Calculated properties

[BEEF-vdW] NbW2Mo3Co7 (R3m): density of states within about 0.4 eV of the Fermi level = 1.273 states/eV per atom, spin polarisation near the Fermi level = -8.40 %, largest spin moment on one atom = 1.180 μB
[DFT (r2SCAN)] MnCo7 (Fm-3m), neutral Co vacancy (next to 10 Co and 2 Mn), 32-atom cell, Co-rich: defect formation energy = 1.77 eV
[SCAN+rVV10] Rb-Ca-Mg-Bi compound Rb2CaMgBi2 (P-4m2), neutral Rb_Ca, supercell size: 24 atoms, reference: pure elements (remark: doubtful: it includes the strain energy of another functional's geometry): defect formation energy = 2.49 eV
[DFT (r2SCAN)] B2 CoFe, Ge_Co, sublattice concentration 1/16: substitution energy = 1.22 eV
[DFT (r2SCAN)] W3SiO8 (Immm): mean distance from W to its 6 nearest neighbours = 2.029 Å
[r²SCAN+SOC] PtAg3 (I4/mmm), (100) surface, 6.1 Å film: surface energy = 1.28 J/m²
[DFT-PBEsol] FeCoNi, (001) film, about 11 Å thick (on the ordered crystal's own axes): lattice constant a = 3.989 Å, lattice constant b = 4.291 Å, mean distance to the nearest neighbour = 2.394 Å, height between the outermost atoms = 9.707 Å
[DFT (r2SCAN)] CsPdBr3 (cesium palladium bromide) (C2/m), (010) surface, thickness t = 21.4 Å: surface energy = 0.06 J/m²
[DFT-PBEsol] RbGaP (rubidium gallium phosphide) (C2/m), Te_P, sublattice concentration 1/12: calculated widest gap near the Fermi level = 0.201 eV, calculated gap between filled and empty levels = 0.000 eV
[DFT (r2SCAN)] HgSe (mercury selenide), neutral V_Se in a sheet, 32-atom supercell (remark: doubtful): ionization potential = 5.45 eV
[HISS] Hf-Pd-Al compound HfPd5Al (P4/mmm), Au_Pd (12-fold site), sublattice concentration 1/20: density of states within about 0.4 eV of the Fermi level = 0.132 states/eV per atom
[DFT (r2SCAN)] Pd2BiTe3 (P-3m1): density of states within about 0.4 eV of the Fermi level = 0.468 states/eV per atom
[DFT-PBEsol] Hf-Ni-Cu-In compound HfNiCuIn (P-3m1), neutral Hf_Cu, supercell size: 32 atoms, reference: pure elements: defect formation energy = 2.06 eV
[TPSS] Ga4Al2AsSb5 (P1), neutral Sb vacancy (site 5 of 5), 36-atom cell: calculated gap between filled and empty levels = 0.000 eV
[DFT-PBEsol] Nb-Ru-Al compound Nb3Ru4Al (P4/mmm), (110) surface, thickness t = 4.3 Å: surface energy = 2.32 J/m²
[hybrid DFT (HSE06)] YIrGa (Pnma), (001) surface, 15.4 Å film: work function = 2.88 eV
[HISS] InGa3Se4 (indium gallium selenide) (Cm), 2D sheet, 1-layer: mean electron mass = 0.18 electron masses
[DFT-PBEsol] HfZrSbAs (P63mc), neutral V_Sb, supercell size: 32 atoms, reference: pure elements: defect formation energy = 3.74 eV
[DFT-PBEsol] CaPtP (calcium platinum phosphide) (P213), neutral V_P, supercell size: 24 atoms, reference: pure elements: defect formation energy = 2.67 eV
[DFT-PBEsol] Ti-W-Al compound Ti2WAl (P4/mmm), neutral Al_W, supercell size: 32 atoms, reference: pure elements: defect formation energy = -0.55 eV
[hybrid DFT (HSE06)] In4Ga3BSb8 (P3m1): calculated band gap = 0.00 eV
[rSCAN] Ga4AlBAs4Sb2 (Cm): calculated band gap = 0.73 eV
[hybrid DFT (HSE06)] Ru3RhPt2 (P3m1), (11-20) surface, 8.1 Å film (remark: doubtful: it includes the strain energy of another functional's geometry): surface energy = 2.96 J/m²
[r²SCAN+D3(BJ)-ATM] columbite titanium dioxide, potassium dopant on a titanium site, site fraction 1/8: net spin moment of the cell = 3 μB, largest spin moment on one atom = 0.808 μB
[DFT-PBEsol] NaLiZnTe2 (P3m1): volume = 25.6 Å³ per atom
[hybrid DFT (HSE06)] CuAu-ordered CuInS2, Ta_In, sublattice concentration 1/8: calculated widest gap near the Fermi level = 1.163 eV, calculated gap between filled and empty levels = 0.425 eV [measured: undoped CuInS2 (chalcopyrite, I-42d): band gap = 1.53 eV (300 K)]
[DFT-PBEsol] KH2MnPO5 (Pmn21) (remark: not the ground state; doubtful): hole mass (harmonic mean over directions) = 2.436 m_e
[DD-RSH-CAM] Zn2SnSi2O8 (C2/m), neutral Zn_Si, 26-atom supercell (remark: doubtful): calculated widest gap near the Fermi level = 2.647 eV
[hybrid DFT (HSE06)] MgMn2P2O8F2 (P1), neutral V_P (site 2 of 2), 30-atom supercell (remark: doubtful): calculated widest gap near the Fermi level = 2.080 eV, calculated gap between filled and empty levels = 2.080 eV, net spin moment of the cell = 13 μB, largest spin moment on one atom = 3.513 μB
[HSE06+D3(BJ)] RbO8 (rubidium oxide) (P4/mmm), neutral V_Rb, 36-atom cell, O-rich growth conditions (remark: doubtful: it includes the strain energy of another functional's geometry): defect formation energy = 3.28 eV
[rVV10] BaSeS (Cmcm), 2D sheet, 2 layers thick: calculated band gap = 0.95 eV
[DFT (LDA)] Ni-Pd-Cu-Zn compound NiPdCu4Zn6 (I4/mmm): volume = 11.9 Å³ per atom